Simulation summary

1. silicon (100) surface in the 2×1 reconstruction with one hydrogen atom bonded to each dimer atom, surface Si atom (bonded to 4 Si; 1.2 Å below the surface's top heavy atom; one of 8 alike): PBEsol ΔSCF on r2SCAN+rVV10 geometries Si 2p3/2 CEBE (vs. vacuum, calibrated to one measured line) 104.02 eV, ΔBE(Si 2p3/2) vs. the substrate peak 0.03 eV
2. α-cristobalite SiO2(101) with 4.9 Q³ silanols/nm², Si atom (in a molecule with no bond to the surface; bonded to 3 O and C) of intact adsorbed SiPh(OMe)3, coverage = 0.61/nm2: r2SCAN ΔSCF on r2SCAN+rVV10 geometries (remark: its lab check passed, but had no case like this) Si 2p3/2 core-electron binding energy (CEBE) from the adsorbate-free substrate's vacuum level on a scale anchored to one measured line 108.04 eV, ΔBE(Si 2p3/2) vs. the substrate peak -0.61 eV, Si 2p3/2 CLS in the initial-state approximation, relative to the substrate peak -0.31 eV, final-state term of ΔEB(Si 2p3/2) relative to the substrate peak -0.30 eV